First-principles data

C-doped cubic BN (F-43m) with 6.25% of the B sites substituted (5.3×10²¹ cm⁻³), ordered array of charge-neutral dopants, undoped r2SCAN cell parameters, dopant point group 3m by r2SCAN (remark: not checked against measurements) => mean linear lattice strain if the cell were freed 0.198 %, linear lattice strain per dopant density 0.37 Å³, calculated change in the band gap from the dopants' lattice strain alone -0.008 eV
reaction Mo(C6H6)(CO)3* → Mo(cyclo[CCHCHCHCHCH])(CO)3* + H* on Mo(110) precovered with 11.4 O per nm², lateral cell area: 1.75 nm² by r2SCAN+rVV10//rev-vdW-DF2 (remark: the same calculation in rev-vdW-DF2 missed its lab check on clean surfaces' barriers; the layer has a lower arrangement that the search missed; the layer rearranges into a higher form than its reference, and a lower one may exist; any barrier to entering the layer is left out) => energy of the transition state relative to the gas-phase reactant -0.48 eV
diffusion of the pair of substitutional Ru and a vacancy on Al sites in bulk CsCl-type IrAl by r2SCAN (remark: not checked against measurements) => migration barrier 3.77 eV
amorphous GaZnO_x (Ga/Zn = 2/1), O atom (of those within 4 Å) whose 1s level changes most at an O vacancy holding one H (charge +1) by r2SCAN ΔSCF (remark: not checked against measurements; a learned potential made the glass; some sites include a lasting rearrangement of the glass) => scatter (1σ) of the core-level O 1s binding-energy shift (over 25 sites) 0.56 eV
initially bare cubic TaN(100), then modified (N replaced by 3 Cl: 1.3 per nm²), recoil ejection of Cl from the surface, momentum imparted along the outward normal to the topmost atom, Cl, held to the surface by 1 Cl-Ta bond, 0.77 nm² surface cell at 0 K by r2SCAN molecular dynamics (remark: not checked against measurements; the fragment may still share charge with the slab where its flight was stopped; r2SCAN probably overstates the slab's magnetism) => threshold recoil energy 4.51 eV, ratio of the threshold recoil energy to the frozen-atom removal energy 0.99
H2S/zb-ZnS(110) (one molecule per top-layer Zn, 1/3 dissociated into SH and H), band of the free S-H stretch of weakly hydrogen-bonded SH2 bonded to Zn (one mode per cell) at the reacting site after the step S-H* + HfCl4 → S-HfCl3* + HCl, A_cell = 1.2 nm² by r2SCAN+rVV10 (remark: the product may have lower forms; rough for a hydrogen-bonded group) => anharmonic wavenumber (Morse estimate) 2548 cm-1
amorphous InGaO_x (In/Ga = 1/5), O atom (bonded to 1 In and 2 Ga; 2.63 Å from the defect) at interstitial H (charge -1; as H on metal; nearest metals Ga at 1.6 Å, In at 2.3 Å, Ga at 3.0 Å, In at 3.1 Å and Ga at 3.2 Å) by r2SCAN (remark: such values missed their lab check; a learned potential made the glass; usually not the lowest form at this charge) => quadrupole coupling C_Q of ¹⁷O 4.38 MHz, field-gradient asymmetry η 0.64
amorphous InGaZnO_x (In/Ga/Zn molar ratio 1/4/1), Ga atom (bonded to 4 O; 3.76 Å from the defect) at an O vacancy (charge 0; the missing O was bonded to 2 Ga and 1 Zn; nearest metals Ga at 1.5 Å, Ga at 1.6 Å, Zn at 2.7 Å, Ga at 3.0 Å and Ga at 3.5 Å) by r2SCAN (remark: not checked against measurements; a learned potential made the glass; with the core hole its sign may differ) => initial-state Ga 1s binding-energy shift (relative to its element's mean in the defect-free film) 0.21 eV, initial-state Ga 1s binding-energy shift (relative to the same atom without the defect) 0.04 eV
Si-site Zn near the a-SiO2/a-InGaZnO4 interface, 0.5 Å into the amorphous SiO2 from interface 2, at a site bonded to 4 O, Fermi level at the VBM of amorphous InGaZnO4, against hcp Zn and Si by r2SCAN (remark: one site in one model; includes a wider rearrangement of the stack; not checked against measurements) => formation energy (charge 0) 7.65 eV
YAG (Y3Al5O12) [Ia-3d], substitutional nitrogen impurity at the oxygen site (NO) by r2SCAN => distance from the N atom to its nearest neighbour, O (charge +3) 1.26 Å, displacement of the N atom from the lattice site (charge +3) 0.67 Å
Al3Li [Pm-3m], defect formed when N substituted on the Al site rearranges by r2SCAN (remark: a host atom left its site as it relaxed; another form has nearly the same energy) => relaxation volume (216-site supercell) -1.7 Å³, distance from the defect atom to the nearest Al atom 1.92 Å, distance from the N defect atom to the center of the site where it began 2.10 Å, Bader charge of the N defect atom -2.62 e
wurtzite AlN, calcium–hafnium defect pair (CaAl–HfAl), charge -1, spin 1/2, about C1 symmetry, nucleus: Al with 4 N at 1.89 to 1.92 Å, 2.99 Å from the atom with the most spin by DD-PBE0 on HSE06 geometries (remark: the isotropic part lacks core polarization) => isotropic ²⁷Al hyperfine coupling a 14.7 MHz, axial ²⁷Al hyperfine coupling b (A∥ = a + 2b) 7.18 MHz
excess La atom in non-crystalline Ta40W35Si25, relaxed from the largest voids, site-averaged by RPBE on r2SCAN geometries (remark: not checked against measurements; a learned potential made the glass; the glass settled further at some sites) => solution energy (against bulk La) 2.74 eV
acid-promoted hydrolysis of the Ti–N linkage in TiF3-NH2, a molecular model of surface-oxidised titanium nitride, by H3O⁺ in the aqueous phase, reactants plus 3 explicit H2O, etchant conc. 1 M, hydrolysis route by r2SCAN-D4/SMD//B3LYP-D4 (remark: this method missed its lab check; the metal has fewer neighbors than in many solids, so may react far more easily than its film; the metal may hold too few waters; ωB97M-V's barriers on metals are below measured ones) => Gibbs energy barrier at 25 °C (largest rise from the reactants or any minimum reached first) 64.3 kJ/mol, log10 of the Eyring rate per bond in s⁻¹ (25 °C, 1 mol/L of etchant) 1.5
substitutional Cu on the Ni site at the Σ5(210)[001] symmetric tilt grain boundary of CsCl-type NiAl, solute coverage 5.45 atoms/nm² by r2SCAN + Landauer transport (remark: this method missed its lab check on pure metals' clean boundaries; may not be converged) => specific resistance added to the clean boundary's 0.091 fΩ m², specific resistance 0.908 fΩ m², mean electron reflection probability 48.0 %, Landauer conductance per area 0.5287 ×10¹⁵ S/m²
excess Ir atom in non-crystalline Si4O5N2, in the -1 charge state, mean over the most stable site of each cell by r2SCAN (remark: a learned potential made the glass) => Bader charge of Ir -0.79 e, net spin moment 0.0 μB